When a (010)-oriented As1 Bi1 Ru1 surface [P2₁/c] (6.4 Å film) is calculated with SG4, the theoretical band gap is 0.00 eV.
When Hg1 Mg1 S1 Se3 Zn2 [Cm] is calculated with GGA-PBEsol, the average electron effective mass is 0.10 mₑ.
We ran DFT-LDA on a Ge-on-P substitution (site 1 of 2) in Na1 P2 S6 Sb1 [P2₁] (1 in 8) (remark: doubtful: it includes the strain energy of another functional's geometry) and found that its substitutional energy is 1.23 eV.
We ran r2SCAN+D3(BJ) on S1 Se1 W1 [Pm] and found that its a is 5.595 Å, its b is 3.232 Å and its c lattice constant is 12.79 Å.
When Ag5 Sb1 Zn1 [P4/mmm] is calculated with MGGAC, the mean density of states in a window of roughly ±0.4 eV centred on EF is 0.351 states/eV per atom.
We ran HSE06 hybrid DFT on Zr3GaO [Cmcm] and found that its average volume per atom is 16.8 A^3/atom.
When Al2 Co6 Fe3 In1 [Immm] is calculated with r2SCAN meta-GGA, the heat of formation is -0.25 eV per atom.
When the (100) surface of CsTaSBr4 [C2] (16.9 Å film) is calculated with SCAN+rVV10, the IP is 6.87 eV.
We ran DFT-LDA on B2 C1 Ni2 Yb1 [I4/mmm] and found that its mean density of states in a window of roughly ±0.2 eV centred on EF is 0.220 states/eV per atom.
When N5 Nb1 Y4 [I4] is calculated with PET-OMAD-S (machine-learned potential) (remark: doubtful), the heat of formation is -1.74 eV per atom.
We ran TM on a (110) thin film of K2 Li2 Sn1 Te4 (about 9 Å thick (on the ordered crystal's own axes)) and found that its IP is 5.60 eV.
When a Ga-on-In substitution in Au1 In1 Sn1 [F-43m] (1 in 8) is calculated with r2SCAN meta-GGA, the substitutional energy is 0.24 eV.
When the (100) surface of W7Ag [Cmmm] (4.7 Å film) is calculated with r2SCAN meta-GGA, the theoretical band gap is 0.00 eV.
We ran HSE06 hybrid DFT on a P-on-O substitution (site 1 of 5) in Al1 O5 Sc1 Ti1 [Cmc2₁] (1 in 30) and found that its mean dopant-site bond length (CN = 4) is 2.556 Å and its volumetric strain based on volume per atom is 0.585 %.
When the (100) surface of Ru2CoNiAl4 [I4/mmm] (4.2 Å film) is calculated with HISS, the theoretical band gap is 0.00 eV.
We ran HSE06 hybrid DFT on the (10-11) surface of CoCu [R-3m] (8.5 Å film) and found that its net magnetization is 0.97 Bohr magnetons per atom.
We ran HLE17 on a (11-20)-oriented α-Zr₂N₂S surface (3.6 Å film) and found that its CBM depth below vacuum is 4.46 eV.
We ran BEEF-vdW on the (10-10) surface of Zr6GeSb2 [P-62m] (6.5 Å film) (remark: doubtful: it includes the strain energy of another functional's geometry) and found that its surface formation energy is 1.55 J m⁻².
When the (010) surface of Sc4CN [C2/m] (4.9 Å film) is calculated with r2SCAN meta-GGA, the surface formation energy is 2.02 J m⁻².
We ran GGA-PBEsol on a Sc-on-Ti substitution in S2 Ti1 [I4₁/amd] (1 in 8) and found that its a is 6.845 Å, its c lattice constant is 9.703 Å, its mean dopant-site bond length (CN = 6) is 2.527 Å and its volumetric strain based on volume per atom is 2.275 %.
We ran GGA-PBEsol on a Cr-on-Mn substitution in Cu3 Li1 Mn1 Se4 [P-43m] (1 in 4) and found that its substitutional energy is -0.07 eV.
When Pt5 Ta1 [Cmmm] is calculated with r2SCAN meta-GGA, the heat of formation is -0.57 eV per atom.
We ran GGA-PBEsol on Mg2 Pd3 Sn1 [P-3m1] and found that its lowest optical-branch frequency at the BZ center (negative for an imaginary mode) is 85.98 cm⁻¹.
We ran GAM on Na3LiB4C4 [P-6m2] (remark: doubtful: the cell and its end members may not have kept one structure) and found that its excess enthalpy over a mechanical mixture of P-6m2 NaBC and P-6m2 LiBC is 24.20 meV per atom.